First-principles data

1. barium scandium tungsten oxide Ba<sub>2</sub>ScWO<sub>6</sub> (C2/m, monoclinic): r2SCAN+U shifted to the HSE06 gap index of refraction for b-polarized light (589 nm) 2.21, 589 nm refractive index along an indicatrix axis inclined at 9° to a 2.34, refractive index at 589 nm approximately along c* 2.37
2. Zr<sub>4</sub>AsTe<sub>5</sub> (C2/m, monoclinic): r2SCAN+rVV10 electric field gradient V<sub>zz</sub> at As -1.63 ×10²¹ V/m², arsenic electric field gradient (EFG) asymmetry parameter 0.68, As quadrupolar coupling magnitude 12.2 MHz, max. NQR freq. (As) 6.56 MHz